According to DFT-r2SCAN, In substituting for Mg in MgZnGaAl2 [I4mm, #107] (1 in every 5 substituted) has a lattice constant a of 4.011 Å, a lattice constant c of 11.31 Å, a mean distance from the doped site to its 16 nearest neighbours of 3.285 Å and a change in volume per atom of 1.207 %.
According to DFT-r2SCAN, Cd substituting for Zn in Mg3AuZn2 [P4/mmm, #123] (1 in every 8 substituted) has a lattice constant a of 3.304 Å, a lattice constant c of 9.681 Å, a mean distance from the doped site to its 14 nearest neighbours of 3.070 Å and a change in volume per atom of 1.705 %.
At the DFT-r2SCAN level, Ca2AuGa [Fm-3m] shows a lattice constant a of 7.252 Å, a density of 6.041 g/cm³, a mean distance to the nearest neighbour of 3.140 Å and a shortest distance between two atoms of 3.140 Å.
At the DFT-r2SCAN level, S substituting for Se (next to 2 Cd and 2 Zn) in Cd2Zn3Se2Te3 [Cm, #8] (1 in every 6 substituted) shows a lattice constant a of 14.23 Å, a lattice constant b of 4.318 Å, a lattice constant c of 10.54 Å, a mean distance from the doped site to its 4 nearest neighbours of 2.471 Å and a change in volume per atom of -0.886 %.